First-principles data

A Zn atom (bonded to 4 O; 3.75 Å from the defect) at an O vacancy (charge +2; the missing O was bonded to 1 In, 1 Ga and 1 Zn; nearest metals In at 2.4 Å, Zn at 2.5 Å, Ga at 3.0 Å, Ga at 3.4 Å and Zn at 3.8 Å) in a-InGaZnO₄ at a low density of 4.75 g/cm³ was studied in LAK on r2SCAN geometries (remark: such values missed their lab check; a learned potential made the glass; includes a lasting rearrangement of the glass), where its C_Q (e²qQ/h) of ⁶⁷Zn equals 20.4 MHz.